1. AgGaSnO<sub>4</sub> [I-4, no. 82]: HSE06 (remark: doubtful) directionally averaged hole effective mass (harmonic mean) 2.975 m_0
2. AlInSiS [Cc, no. 9]: PBEsol (remark: doubtful) directionally averaged hole effective mass (harmonic mean) 0.363 m_0
3. ordered Ba<sub>0.75</sub>Sr<sub>0.25</sub>C<sub>2</sub> [C2, no. 5]: r2SCAN+D3(BJ)-ATM (remark: doubtful) directionally averaged hole effective mass (harmonic mean) 4.452 m_0
4. Zn<sub>2</sub>HgO<sub>3</sub> [R-3m, no. 166]: LDA (remark: doubtful) directionally averaged hole effective mass (harmonic mean) 1.049 m_0
5. Sc<sub>2</sub>GaAlN<sub>4</sub> [P4mm, no. 99]: r2SCAN directionally averaged hole effective mass (harmonic mean) 0.392 m_0
6. KRbLaYTeS<sub>3</sub> [Pm, no. 6]: HISS directionally averaged hole effective mass (harmonic mean) 0.553 m_0, polycrystalline shear modulus in the Voigt-Reuss-Hill approximation 21.90 GPa, isotropic Young's modulus in the Voigt–Reuss–Hill (VRH) scheme 54.83 GPa, maximum zone-centre phonon frequency ω<sub>max</sub> of the modelled cell 255.0 1/cm, E<sub>mix</sub> (ref. KRbLaYTe<sub>4</sub> and KRbLaYS<sub>4</sub>, both P2/m) 19.17 meV atom⁻¹, VRH Poisson's ratio 0.252
7. KLuPo2 [P63/mmc]: r2SCAN directionally averaged hole effective mass (harmonic mean) 0.292 m_0
8. AlGe2Sb [I-42d]: PBEsol (remark: doubtful: the gap is so narrow that the bands may be inverted) directionally averaged hole effective mass (harmonic mean) 0.046 m_0